Computed values

1. orthorhombic Zn2SnMg2Te5 (#44), same cell size and shape as Cd2SnZn2Te5: GGA-PBEsol (remark: without LO-TO splitting) highest phonon wavenumber at q = 0 (without LO–TO splitting) 270 cm^-1
2. Cd2ZnS2Te (P3m1): PET-OMAD-S (machine-learned potential) (remark: without LO-TO splitting) highest phonon wavenumber at q = 0 (without LO–TO splitting) 301 cm^-1
3. orthorhombic CaLi2I4 (#65): r2SCAN+D3(BJ) (remark: without LO-TO splitting) highest phonon wavenumber at q = 0 (without LO–TO splitting) 269 cm^-1
4. PNO (I212121): DFT-LDA (remark: without LO-TO splitting) highest phonon wavenumber at q = 0 (without LO–TO splitting) 1274 cm^-1